DFT results

When NH2NH(ads) on Cl-precovered Ru(0001) with an Cl areal density of 6.9 × 10^14 cm⁻² (supercell area of 1.02 nm²) is calculated with rev-vdW-DF2 (remark: this method missed its lab check on clean surfaces), the formation energy relative to NH3(g) and H2(g) is 0.78 eV and the E_ads − E_ads(clean surface), positive if weaker is 0.74 eV.

We ran HSE06 on F_O in amorphous In-Ga-Zn-O (In:Ga:Zn = 1:2:1) (½F2 and ½O2 reservoirs, electron chemical potential at the CBM, O site with Ga/Zn/In bonds of 1.85/1.94/2.27 Å in the defect-free cell) (remark: a learned potential made the glass; not checked against measurements; one site in one model) and found that its charged-state formation energy (q = +1) is -0.95 eV and its charged-state formation energy (q = -1) is 0.35 eV.

We ran RPBE//rev-vdW-DF2 on Rh(CH3C(O)CHC(CH2)O)(CO)2 adsorbed on Si-terminated MnP-type RhSi(011) (axes b < a < c) (remark: the same calculation in rev-vdW-DF2 missed its lab check) and found that its formation energy referenced to solid Rh and gas-phase CH4, H2O and H2 is 9.53 eV.

When O vacancy in the vicinity of the a-In2O3/a-HfO2 interface (depth 6.5 Å in a-In2O3 from interface 1, site with 4 In bonds, Fermi level at the a-In2O3 valence-band maximum, referenced to O2 molecules) is calculated with r²SCAN (remark: one site in one model; a lower structure may be missing; not checked against measurements), the ΔHf (q = +2) is 0.48 eV.